{"formula": "Si1 Sn1", "sg": "P6_3/mmc", "xc": "GGA-PBE", "remark": "doubtful", "⟨vF⟩ [10⁵ m/s]": 9.800}
{"formula": "full-Heusler MnRh2Ti", "xc": "GGA-PBEsol", "remark": "doubtful", "⟨vF⟩ [10⁵ m/s]": 3.608}
{"formula": "As1 Br1 Sn2", "sg": "Amm2", "xc": "LDA", "⟨vF⟩ [10⁵ m/s]": 4.851}
{"formula": "Cu1 In1", "sg": "P4/mmm", "case": "started as Cmmm", "xc": "r²SCAN", "remark": "doubtful", "⟨vF⟩ [10⁵ m/s]": 11.46}
{"formula": "As1 Bi1 In1 Sb1", "sg": "R3m", "xc": "WC", "remark": "doubtful", "⟨vF⟩ [10⁵ m/s]": 9.560}
{"formula": "Ag1 Ga1 O1 Te1", "sg": "R3m", "case": "at 2 GPa", "xc": "GGA-PBE", "remark": "doubtful", "⟨vF⟩ [10⁵ m/s]": 6.381}
{"formula": "Pb1 Si1", "sg": "Pm-3m", "xc": "GGA-PBEsol", "remark": "doubtful", "⟨vF⟩ [10⁵ m/s]": 12.52, "energy relative to the I-4m2 phase [meV atom⁻¹]": 21.34}
{"formula": "moncheite (platinum ditelluride)", "xc": "PBE+D3(BJ)", "remark": "doubtful", "⟨vF⟩ [10⁵ m/s]": 5.401}
{"formula": "Ag3 Zn1", "sg": "Pm-3m", "xc": "GGA-PBEsol", "⟨vF⟩ [10⁵ m/s]": 11.79, "shear modulus (VRH average) [GPa]": 33.86, "E_VRH [GPa]": 92.60, "elastic modulus C11 [GPa]": 139.2, "elastic modulus C12 [GPa]": 104.9, "elastic modulus C44 [GPa]": 53.18}
{"formula": "Al1 Mo1 N2", "sg": "P4/mmm", "case": "on the lattice of MoVN2", "xc": "r²SCAN+rVV10", "⟨vF⟩ [10⁵ m/s]": 5.673}
{"formula": "yttrium trialuminide", "sg": "Fm-3m", "xc": "GGA-PBEsol", "remark": "doubtful", "⟨vF⟩ [10⁵ m/s]": 7.308}
{"formula": "Au3 Mg1", "sg": "Pm-3m", "xc": "SCAN", "remark": "doubtful", "⟨vF⟩ [10⁵ m/s]": 10.49}